crystal; symmetry; system; method; remark; surface energy per unit area [J/m²]; experiment
(001)-oriented rutile TiO2 surface; -; 4.4 Å film; PBEsol; -; 2.12; TiO2 (rutile, P42/mnm): mean surface energy 2.2 J/m² (surface enthalpy)
platinum fluoride (PtF4); Fdd2, No. 43; (110) facet, 6.8 Å film; PBE; -; 0.56; -
(100)-oriented Ge2SiC surface; Pmn21, No. 31; 6.2 Å film; r2SCAN+SOC; doubtful: it includes the strain energy of another functional's geometry; 1.36; -
(001)-oriented tetragonal LaC2 surface; -; 6.5 Å film; PBEsol; -; 0.88; -
Na3Cu2F5; I4/mmm; (110) surface, 4.8 Å film; PBE+U+D3(BJ); doubtful: it includes the strain energy of another functional's geometry; 0.54; -
(001)-oriented orthorhombic PtSi surface; Pnma, No. 62; 9.0 Å film; PBE; -; 1.44; -
strontium rhodium germanide (SrRh2Ge2); I4/mmm, No. 139; (101) facet, 3.9 Å film; PBE; -; 1.20; -
Au-Cu-In compound AuCuIn8; C222, No. 21; (010) facet, 6.1 Å film; PBE; -; 0.38; -
lanthanum yttrium lutetium oxide (La2YLuO6); P3m1, No. 156; (11-20) facet, 7.6 Å film; PBE; -; 0.93; -
AgPb; Pm-3m; (110) surface, 10.3 Å film; PBEsol; doubtful: it includes the strain energy of another functional's geometry; 0.57; -
orthorhombic CsPbBr3; Pnma; (010) surface, 4.5 Å film; SevenNet-0+D3(BJ) (machine-learned potential); -; 0.21; -
LuIn3; Pm-3m; (111) surface, 7.8 Å film; r²SCAN; doubtful: it includes the strain energy of another functional's geometry; 0.73; -
zirconium silicide (ZrSi2); Cmcm, No. 63; (001) facet, 9.1 Å film; PBE+rVV10L; doubtful: it includes the strain energy of another functional's geometry; 1.75; -
(110)-oriented Ti surface; Fm-3m, No. 225; 17.2 Å film; PBEsol; -; 2.07; Ti (phase not stated): mean surface energy 1.69 J/m² (at melting point)
wurtzite CuCl; P63mc; (10-10) surface, 12.9 Å film; PBE; doubtful: it includes the strain energy of another functional's geometry; -0.16; -
LaRhSi3; I4mm; (100) surface, 6.4 Å film; optB88-vdW; doubtful: it includes the strain energy of another functional's geometry; 1.25; -